First-principles data

| formula | symmetry | case | method | result |
|---|---|---|---|---|
| MgBe3Se4 | P-43m | - | DFT (r2SCAN) | c44 46.57 GPa; ν_H 0.274; longitudinal sound speed in the polycrystalline material 5.554 km s⁻¹; S-wave velocity of the polycrystalline material 3.097 km s⁻¹; Debye temperature (elastic) 381.9 K |
| Ni4GeSi3 | P4mm | - | GFN1-xTB (tight binding) | c44 15.77 GPa; ν_H 0.397; longitudinal sound speed in the polycrystalline material 4.334 km s⁻¹; S-wave velocity of the polycrystalline material 1.790 km s⁻¹; Debye temperature (elastic) 254.2 K |
| Zr6NiIn2 | P-62m | - | SevenNet-l3i5 (machine-learned potential) | c44 31.20 GPa; ν_H 0.384; longitudinal sound speed in the polycrystalline material 4.207 km s⁻¹; S-wave velocity of the polycrystalline material 1.823 km s⁻¹; Debye temperature (elastic) 219.4 K |
| Ga4AsSb3 | I-42m | - | PET-OMat-S (machine-learned potential) | c44 38.63 GPa; ν_H 0.235; empirically estimated Vickers hardness 4.572 GPa; longitudinal sound speed in the polycrystalline material 4.077 km s⁻¹; S-wave velocity of the polycrystalline material 2.399 km s⁻¹; Debye temperature (elastic) 259.5 K |
| HgCd7S6Se2 | P3m1 | - | PET-OMat-S (machine-learned potential) | c44 14.56 GPa; ν_H 0.350; longitudinal sound speed in the polycrystalline material 3.765 km s⁻¹; S-wave velocity of the polycrystalline material 1.807 km s⁻¹; Debye temperature (elastic) 201.2 K |
| TiPdNiGa | F-43m | - | DFT (r2SCAN) | c44 68.92 GPa; ν_H 0.416 |
| La2RuGa10 | I4/mmm | - | MACE-MPA-0 (machine-learned potential) | c44 13.80 GPa; ν_H 0.344; longitudinal sound speed in the polycrystalline material 3.760 km s⁻¹; S-wave velocity of the polycrystalline material 1.835 km s⁻¹; Debye temperature (elastic) 225.6 K |
| AuCd2InSe4 | I-42m | - | DFT-PBEsol | c44 14.64 GPa; ν_H 0.392; longitudinal sound speed in the polycrystalline material 3.383 km s⁻¹; S-wave velocity of the polycrystalline material 1.424 km s⁻¹; Debye temperature (elastic) 158.4 K |
| ScTi3N4 | P63/mmc | on the lattice of YTi3N4 | MACE-MPA-0 (machine-learned potential) | c44 111.8 GPa; ν_H 0.210; longitudinal sound speed in the polycrystalline material 8.552 km s⁻¹; S-wave velocity of the polycrystalline material 5.180 km s⁻¹; Debye temperature (elastic) 775.8 K |
| MoSn4 | I-42m | - | PET-OMat-S (machine-learned potential) | c44 39.04 GPa; Γ-point frequency of the computational cell's topmost phonon branch 224.8 cm^-1; ν_H 0.317; longitudinal sound speed in the polycrystalline material 3.936 km s⁻¹; S-wave velocity of the polycrystalline material 2.036 km s⁻¹; Debye temperature (elastic) 233.2 K |
| TiRu2MoN4 | P-3m1 | - | SevenNet-0 (machine-learned potential) | c44 30.48 GPa; ν_H 0.442; longitudinal sound speed in the polycrystalline material 7.465 km s⁻¹; S-wave velocity of the polycrystalline material 2.401 km s⁻¹; Debye temperature (elastic) 368.3 K |
| Nb7W | I4/mmm | - | PET-OMat-S (machine-learned potential) | c44 1.48 GPa; ν_H 0.473; longitudinal sound speed in the polycrystalline material 4.510 km s⁻¹; S-wave velocity of the polycrystalline material 1.017 km s⁻¹; Debye temperature (elastic) 132.1 K |
| Ag4Cu3Al | I4/mmm | - | PET-OMAD-S (machine-learned potential) | c44 64.65 GPa; ν_H 0.352; longitudinal sound speed in the polycrystalline material 4.372 km s⁻¹; S-wave velocity of the polycrystalline material 2.088 km s⁻¹; Debye temperature (elastic) 287.3 K |
| Sc2FeIn | P4/mmm | - | PET-OMat-S (machine-learned potential) | c44 47.99 GPa; ν_H 0.275; longitudinal sound speed in the polycrystalline material 4.936 km s⁻¹; S-wave velocity of the polycrystalline material 2.751 km s⁻¹; Debye temperature (elastic) 343.2 K |
| MgPtPd2 | P4/mmm | - | PET-OMat-S (machine-learned potential) | c44 77.56 GPa; ν_H 0.365; longitudinal sound speed in the polycrystalline material 4.157 km s⁻¹; S-wave velocity of the polycrystalline material 1.915 km s⁻¹; Debye temperature (elastic) 257.2 K |
| Ti2Ta5 | R-3m | - | EAM (force field) | c44 49.24 GPa; ν_H 0.336; longitudinal sound speed in the polycrystalline material 4.202 km s⁻¹; S-wave velocity of the polycrystalline material 2.088 km s⁻¹; Debye temperature (elastic) 266.7 K |